Calculated properties

Crystal  Space group  System  Theory  Result
Ca2Pd6GeB  R-3m  -  r2SCAN meta-GGA  spectral position of the reflectivity minimum 740 nm; R_min at the reflectivity dip 45 %
lanthanum palladium tin antimonide La2Pd4SnSb3  P-4m2  -  r2SCAN meta-GGA  DOS at E_F 0.45 per eV per atom
barium strontium tin selenide Ba2SrSnSe4  P2/m  -  r2SCAN+rVV10  stiffness coefficient c46 14.4 GPa
Sr-Cu-Ga compound Sr4Cu3Ga  Pmm2  -  r2SCAN meta-GGA  DOS at E_F 0.73 per eV per atom
LaPd2Sn  Pnma  119Sn Mössbauer spectrum  r2SCAN meta-GGA  Sn Mössbauer isomer shift with respect to CaSnO3 or SnO2 1.62 mm/s; ΔE_Q(Sn) -0.93 mm/s; V_zz(Sn) 10.8 ×10²¹ V/m²; EFG asymmetry (Sn) 0.46
CsK3As2O5  Cm  -  r2SCAN meta-GGA  number of 5p electrons per cesium atom in filled states 5.9; occupied Cs 5p band centre relative to the VBM -7.64 eV; number of 3p electrons per potassium atom in filled states 6.0; occupied K 3p band centre relative to the VBM -12.94 eV; number of 4s electrons per arsenic atom in filled states 1.2; occupied As 4s band centre relative to the VBM -7.26 eV
zirconium palladium nitride Zr4Pd2N  Fd-3m  -  r2SCAN meta-GGA  Zr 4d PDOS at E_F (states/eV/Zr atom) 0.83; Pd 4d PDOS at E_F (states/eV/Pd atom) 0.25; N 2p PDOS at E_F (states/eV/N atom) 0.019
Cs5TaS4Br2  Amm2  -  r2SCAN+rVV10 shifted to the HSE06 gap  refractive index extrapolated to infinite wavelength 1.82; optical dielectric constant 3.32; refractive index n (λ = 589 nm) 1.88; double refraction at long wavelengths 0.019; birefringence Δn at 589 nm 0.021; Abbe's number 18